| Formula | Space group | Case | Method | Remark | Result |
|---|---|---|---|---|---|
| Sc2Cu4Al5Ga | Cmmm | - | HSE06 hybrid DFT | - | DOS within ~0.4 eV of EF 0.241 states/eV per atom; maximum phonon frequency at Γ (simulation cell) 511.2 cm⁻¹; alloy formation enthalpy from the P6/mmm parent compounds ScCu2Al3 and ScCu2Ga3 -6.177 meV/atom |
| Ti6CuZn | P4/mmm | point defect N_{i}⁰, cell size N_atoms = 32 | HSE06 hybrid DFT | - | DOS within ~0.4 eV of EF 0.841 states/eV per atom |
| Ba2Pd3Ga4Sn | C222 | point defect Zn_{Ga} (site 1 of 3), substitution level 1/12 | HSE06 hybrid DFT | doubtful: a reported test of magnetic order or of stability may not show what is said of it | DOS within ~0.4 eV of EF 0.420 states/eV per atom |
| Pt5NiAl9 | P3m1 | point defect V_{Al}⁰ (site 4 of 9), cell size N_atoms = 45 | DFT (PBEsol) | doubtful | DOS within ~0.4 eV of EF 0.248 states/eV per atom |